formula, space group, theory, result
C₆H₁₃Cl₂Fe₂NO₁₁, Cc, r2SCAN+U+rVV10 shifted to the HSE06 gap, onset of direct absorption at 1 per μm 3.80 eV; calculated onset above band gap 0.09 eV; onset of direct absorption at 10 per μm 4.21 eV; direct absorption at 589 nm 0.00 per μm; efficiency of an ideal solar cell 0.5 μm thick by direct absorption 0.4 %
Fr2Cd2O3, C2/m, r²SCAN, mean Bader basin volume (Fr) 36.8 Å³; mean Bader basin volume (Cd) 17.3 Å³; mean Bader basin volume (O) 16.7 Å³
Ag₂AlSr, R3̄m, r²SCAN, field gradient Vzz (Sr) -5.04 ×10²¹ V/m²; field gradient's asymmetry (Sr) 0.00; quadrupole coupling size (Sr) 37.2 MHz; highest NQR line (Sr) 6.20 MHz; field gradient Vzz (Ag) 12.0 ×10²¹ V/m²; field gradient's asymmetry (Ag) 0.00
AuHfZn, P6₃/mmc, r²SCAN, resistivity times mean free path along worst axis 18.4 ×10⁻¹⁶ Ω m²
Cl₆CsSnTm, P312, r2SCAN+rVV10 shifted to the HSE06 gap, refractive index at 589 nm (across c) 1.81; refractive index at 589 nm (along c) 1.76
AcVAsO6, P312, r2SCAN+U, field gradient Vzz (Ac) -22.0 ×10²¹ V/m²; field gradient's asymmetry (Ac) 0.00; field gradient Vzz (V) -9.95 ×10²¹ V/m²; field gradient's asymmetry (V) 0.04; quadrupole coupling size (V) 12.5 MHz; highest NQR line (V) 2.68 MHz
ordered Ba₁.₅Sr₃.₅In₂, C2/m, r²SCAN, elastic constant (C11) 28.5 GPa; elastic constant (C12) 13.9 GPa; elastic constant (C13) 12.6 GPa; elastic constant (C22) 35.7 GPa; elastic constant (C23) 9.2 GPa; elastic constant (C33) 28.3 GPa
ScY₂Zn₃, P4/mmm, r²SCAN, mean Bader charge (Y) 1.48 e; mean Bader charge (Sc) 1.45 e; mean Bader charge (Zn) -1.47 e